| Compound | Case | Method | Remark | C_Q (e²qQ/h) of ¹⁷O [MHz] |
|---|---|---|---|---|
| amorphous InGaZnO4 generated with a cooling rate of 270 K/ps | O atom (bonded to 1 In, 1 Ga and 1 Zn at 1.88 to 2.07 Å), defect-free, melt-quenched sample 2 | LAK on r²SCAN geometries | such values missed their lab check; a learned potential made the glass | 3.94 |